Computed values

an As vacancy near the interface of pseudomorphic Al0.25Ga0.75As on GaAs(001), 3.5 Å into the GaAs from interface 1, at a site bonded to 4 Ga | HSE06 (remark: one site in one model; a metastable level; the defect moves or rebonds away from this site; not converged with the cell's size; this method missed its lab check) | ε(-1/-2) − E$_{VBM}$, GaAs 1.18 eV | E$_{c}$ − E(-1/-2), GaAs 0.06 eV | ε(-1/-2) − E$_{VBM}$, Al$_{0.25}$Ga$_{0.75}$As 1.32 eV | E$_{c}$ − E(-1/-2), Al$_{0.25}$Ga$_{0.75}$As 0.25 eV | ε(-2/-3) − E$_{VBM}$, GaAs 0.72 eV | E$_{c}$ − E(-2/-3), GaAs 0.53 eV
the gas-phase oxidative addition TaHCp2 + CH3OH → TaH2(CH3O)Cp2 | ωB97M-V//ωB97X-D3(BJ) (remark: this method missed its lab check on activation energies; strong spin-orbit coupling is left out) | 298 K activation enthalpy for the singlet channel measured from the separated-reactant asymptote 3.6 kJ mol⁻¹
monoclinic ZrO$_{2}$ (P2$_{1}$/c), $\mathrm{Ta_{Zr}}$-$\mathrm{Ca_{Zr}}$ complex, charge -2, spin 1/2, about C1 symmetry, nucleus: O with 1 Zr at 1.98 Å, 1 Ta at 2.00 Å and 1 Ca at 2.35 Å, 2.0 Å from the atom with the most spin | r²SCAN on HSE06 geometries | N↑ − N↓ in the atom's Voronoi cell 0.031 electrons
hexagonal La2O3 (P-3m1), Zr on La's site next to a vacancy of O, charge +1, on the O site with 6 La at 2.73 Å, atom: O with 1 Zr at 2.05 Å and 3 La at 2.43 to 2.47 Å, 2.1 Å from the defect | r2SCAN | ground-state q$_{Bader}$(O) -1.36 e | shift in the QTAIM atomic charge of O from its value in the defect-free crystal 0.00 e
amorphous In-Ga-Zn-O (In:Ga:Zn = 10:1:1), Ga atom (neighbours O at 1.83, 1.85 and 1.87 Å; H at 1.64 Å; nearest metal Ga at 2.98 Å; 1.64 Å from the defect) at an O vacancy holding two H (charge +2; as one H on metal and a hydroxyl; the missing O was bonded to 2 Ga and 1 Zn; nearest metals Ga at 1.8 Å, Zn at 1.9 Å, Ga at 2.8 Å, Ga at 3.2 Å and In at 3.5 Å) | HSE06 on r²SCAN geometries (remark: such values missed their lab check; a learned potential made the glass) | C_Q (e²qQ/h) of ⁷¹Ga -8.4 MHz | asymmetry η$_{Q}$ of the quadrupole coupling tensor 0.56
protonolysis reaction RhCl3(g) + H2O2(g) → Rh(OOH)Cl2(g) + HCl(g) | ωB97M-V//ωB97X-D3(BJ) (remark: this method missed its lab check on transition metals' reaction enthalpies; a ground state's spin is unsure) | ΔH of reaction at 298 K -9.5 kJ mol⁻¹ | Gibbs free energy change for the reaction at 100 °C and 1 bar -1.9 kJ mol⁻¹ | Gibbs free energy change for the reaction at 200 °C and 1 bar -0.2 kJ mol⁻¹ | Gibbs free energy change for the reaction at 300 °C and 1 bar 1.4 kJ mol⁻¹ | Gibbs free energy change for the reaction at 400 °C and 1 bar 2.8 kJ mol⁻¹
H–Si(110) (one Si–H bond per top-layer atom), surface Si atom (bonded to Si, and to 3 F of the adsorbate; 2.3 Å above the adsorbate-free surface's top heavy atom) beside reacted ClF3 (split into Cl (on Si) and 3 × F (on Si)), adsorbed at an areal density of 0.80/nm² | r²SCAN ΔSCF on r²SCAN+rVV10 geometries (remark: other products may be lower) | BE(Si 2p3/2) relative to E$_{vac}$ of the surface prior to adsorption (single-line experimental calibration) 107.50 eV | binding energy offset of the silicon 2p3/2 photoemission peak from the substrate's own peak 3.62 eV | Si 2p3/2 core-level shift excluding final-state screening, relative to the same line of the substrate 1.80 eV | Si 2p3/2 final-state shift vs. the substrate line 1.82 eV
interstitial Sn in amorphous Ni$_{50}$Zr$_{50}$, relaxed from the largest voids, site-averaged | RPBE on r²SCAN geometries (remark: not checked against measurements; a learned potential made the glass; some hops end in hardly any well) | E$_{sol}$ at the TS of the minimum-barrier hop (vs. bulk Sn) 0.73 eV
short-circuited Ru(0001)/HfO$_{2}$(111)/Ru(0001) capacitor with a polar Pca2_1 film, 6 cation planes thick, hcp Ru strained to fit the film, abrupt single-domain model, polarization counted from cubic fluorite, with 1/2 O removed and 1/2 F added for each outermost cation at its top interface, polarized away from the top interface | HSE06 band edges on the r²SCAN+rVV10 line-up (remark: this method missed its lab check) | φ$_{Bn}$ at the interface where P points from the electrode into the film 2.29 eV | electron barrier height for polarization directed toward the interface 2.77 eV | hole Schottky barrier height with polarization pointing away from the interface 3.83 eV | hole Schottky barrier height with polarization pointing toward the interface 3.35 eV
polar orthorhombic (Pca21) HfO2 with Gd on 6.25% of the cation sites and compensating vacancies on 1.56% of the O sites, (001) film at -3% biaxial strain, one quasi-random Hf30Gd2O63 cell, uniform polarization reversal through the tetragonal structure | HSE06 on r²SCAN+rVV10 geometries (remark: not checked against measurements) | barrier height for polarization switching 65.5 meV per formula unit
Si-Si scission by OH⁻(aq) (Si model cluster: Si(SiH$_{3}$)F$_{2}$-SiH$_{3}$), with 2 extra explicit water molecules and 1 M etchant, via an associative route | LC-ωPBE-D3(BJ)/SMD//B3LYP-D4 (remark: this method missed its lab check; the change with temperature is unreliable) | log10 of the pseudo-first-order Eyring rate constant per bond in s⁻¹ at 80 °C and 1 mol/L etchant 4.9
amorphous In-Ga-Zn-O (In:Ga:Zn = 2:3:1), In atom (bonded to 6 O at 2.08 to 2.28 Å), pristine, quenched model 3 | LAK on r²SCAN geometries (remark: such values missed their lab check, which had only other elements; a learned potential made the glass) | nuclear quadrupole interaction constant C_Q(¹¹⁵In) 230 MHz